Calculated properties

Task: estimate the LDA result for PtPdSi$_2$(010) surface [Pmc2$_1$, #26] (12.2-Å-thick slab).
Answer: work function 5.08 eV

Task: estimate the RPBE result for a thin (110)-oriented layer of HfNiSi (roughly 10 angstroms thick, using the ordered phase's crystallographic axes).
Answer: work function 3.91 eV

Q: What does PBE give for AlP(0001) surface [R$\bar{3}$m, #166] (19.7-Å-thick slab)?
A: The work function is 4.58 eV.

Task: estimate the PBEsol result for Li$_2$AuGa(110) surface [F$\bar{4}$3m, #216] (8.7-Å-thick slab).
Answer: work function 3.93 eV

Q: What does r2SCAN give for a thin (001)-oriented layer of CoSi (thickness ≈ 9 Å, Pd substituted for the outermost Co)?
A: The work function is 4.63 eV.

Q: What does r2SCAN give for ordered Mo$_{0.5}$W$_{0.5}$Si$_2$(100) surface [Cmmm, #65] (6.8-Å-thick slab)?
A: The work function is 4.24 eV.

Q: What does RPBE give for Al(001) surface (12.1-Å-thick slab)?
A: The work function is 4.17 eV.
In the lab, it shows a work function of 4.41 eV (fcc, (001) face).

Task: estimate the vdW-DF2 result for the (001) surface of OsGa3 [P42/mnm] (16.9 Å film).
Answer: work function 4.66 eV

Q: What does LDA give for an atomically thin sheet of ZrSeTe [P3m1, #156] (1L)?
A: The work function is 5.13 eV.

Q: What does revPBE give for FeB-type HfSi(001) surface (5.2-Å-thick slab)?
A: The work function is 4.05 eV.

Task: estimate the PBEsol result for a sheet of HfTiV2O8.
Answer: work function 6.13 eV

Task: estimate the r2SCAN result for Nb$_2$Mo$_3$(110) surface [C2/m, #12] (12.7-Å-thick slab).
Answer: work function 3.99 eV